* MoSb2 in Pnnm, no. 58, -1.6% equibiaxial strain in (001): PET-OMat-S (machine-learned potential) strain energy 5.130 meV atom⁻¹, half-trace of the in-plane stress tensor (compression negative) -1.858 GPa
* zinc-blende aluminium arsenide in F-43m, no. 216, +1.2% uniaxial strain parallel to [001]: GFN1-xTB (tight binding) strain energy 0.466 meV atom⁻¹, axial stress under uniaxial loading (tensile positive) 0.602 GPa
* In4SbAs3 in P-43m, no. 215, +3% equibiaxial strain in (001): PBE strain energy 9.952 meV atom⁻¹, half-trace of the in-plane stress tensor (compression negative) 1.712 GPa
* CoPtCu6 in P-6m2, no. 187, +1.5% (0001) biaxial strain, out-of-plane dimension fixed: MACE-MPA-0 (machine-learned potential) strain energy 5.803 meV atom⁻¹, half-trace of the in-plane stress tensor (compression negative) 4.754 GPa